First-principles data

Compound, Symmetry, System, Method, Remark, Result
c-In₂O₃, -, "Hg dopant on an In site, In site type: 6 × O at mean 2.19 Å, spin polarization 1 μB at q = 0 and 0 μB at q = -1", DD-r²SCAN, "the host also self-traps holes; such barriers missed their lab check, and real ones can be far lower", "E_b (Marcus), hole capture, q = -1 0.33 eV"
GaN, -, "pair made of the N vacancy and a B dopant on a Ga site, overall spin moment 0 μB when the defect charge is +3, 1 μB when it is +2", hybrid DFT (HSE06), "one charge is never the lowest (negative U); such barriers missed their lab check, and real ones can be far lower", "Marcus barrier for electron capture in charge state +3 0.42 eV; classical h⁺ capture barrier (CCD curve crossing, q_initial = +2) 0.00 eV; E_b (Marcus), hole capture, q = +2 0.00 eV"
monoclinic ZrO₂, P2₁/c, "Pt dopant on a Zr site, spin magnetic moments of 1 and 0 μB in charge states -1 and -2, respectively, metastable in charge state -1", DFT (r2SCAN), "one charge is never the lowest (negative U); the carrier changes its orbital on the way; the host also self-traps holes; such barriers missed their lab check, and real ones can be far lower", "E_b (Marcus), hole capture, q = -2 0.13 eV"